{"formula": "gallium mononitride", "case": "F_i-F_i associate, charge -1, spin 1/2, about Cs symmetry, nucleus: Ga with 4 N at 1.92 to 1.95 Å, 4.02 Å from the atom with the most spin, mean of 2 alike", "xc": "PBEsol on HSE06 geometries", "remark": "the isotropic part lacks core polarization", "isotropic ⁶⁹Ga hyperfine coupling a [MHz]": -2.63, "axial ⁶⁹Ga hyperfine coupling b (A∥ = a + 2b) [MHz]": 1.39}